Computed values

formula & symmetry & method & remark & E_f [eV per atom] & expt. \\
\hline
tetragonal BaSrAu₂ & P4/mmm & HSE06 hybrid DFT & - & -0.7 & - \\
rhombohedral In₂SnSb & R3m & MACE-MPA-0 (machine-learned potential) & - & 0.1 & - \\
orthorhombic BaSrPdAg & Amm2 & DFT-LDA & - & -0.4 & - \\
trigonal HfSnTe₄ & P3m1 & vdW-DF3-opt1 & - & -0.4 & - \\
tetragonal BaCoRhGe₂ & I4̄m2 & optB86b-vdW & - & -0.6 & - \\
Cs2SrZn2Se3S & Cm & r²SCAN+rVV10 & - & -1.4 & - \\
hexagonal Sc₂AsS & P6₃/mmc & HSE06 hybrid DFT & doubtful: it includes the strain energy of another functional's geometry & -1.8 & - \\
tetragonal NbV₅In₂ & I4/mmm & MACE-MPA-0 (machine-learned potential) & - & 0.1 & - \\
tetragonal LaCo₂In₂B & P4/mmm & SOGGA & - & -0.3 & - \\
trigonal Ba₃HfSnPbO₉ & P3m1 & r2SCAN meta-GGA & - & -2.7 & - \\
trigonal RbCdTlCl₆ & P312 & MS-PBEl & - & -1.1 & - \\
Sr3BeN2O & P4/mmm & BLYP & - & -1.5 & - \\
tetragonal Li₃PS₄ & I4̄2m & RPA@r²SCAN & - & -1.2 & - \\
orthorhombic Zr₂AuCu & Cmmm & r2SCAN meta-GGA & - & -0.3 & - \\
tetragonal SrIrSi & P4/nmm & TPSS & - & -0.7 & - \\
hexagonal YZn₅ & P6/mmm & DFT (PBEsol) & - & -0.3 & - \\
monoclinic BaSr₂MgTe₄ & P2/m & rMS-RPBEl & - & -1.5 & - \\
monoclinic V₂W & C2/m & SevenNet-l3i5 (machine-learned potential) & - & -0.1 & - \\
orthorhombic ZrCu₂SiGe & Cmcm & r²SCAN+SOC & - & -0.4 & - \\
SrMg2InZn & I4mm & MS-B86bl & doubtful: it includes the strain energy of another functional's geometry & -0.2 & - \\
orthorhombic FeB₂ & Pmmn & DFT-LDA & - & -0.4 & - \\
purple gold (AuAl₂) & - & vdW-DF & - & -0.4 & formation enthalpy -30.2 kcal/mol (298 K) \\
tetragonal InGaAl₂Sb₄ & P4̄m2 & DFT (PBEsol) & - & -0.1 & - \\
orthorhombic ZrTaO₄F & P222₁ & SevenNet-l3i5 (machine-learned potential) & - & -3.1 & - \\